Simulation summary

crystal & space group & method & result \\
\hline
monoclinic C$_2$Si$_3$ & C2/m & PBEsol & mean atomic volume 12.1 A^3/atom \\
CuPt-ordered In$_{0.5}$Ga$_{0.5}$P & R3m & MACE-MPA-0 (machine-learned potential) & elastic modulus C$_{44}$ 30.65 GPa; Poisson's ratio (Voigt–Reuss–Hill average) 0.292; empirically estimated Vickers hardness 5.135 GPa; v$_L$ (polycrystal) 5.194 km/s; aggregate shear-wave velocity V$_S$ 2.817 km/s; θ$_D$^el 325.0 K \\